Computed values

LiKTe (space group P4/nmm, No. 129); DFT-PBE; calculated E$_{g}$ 2.44 eV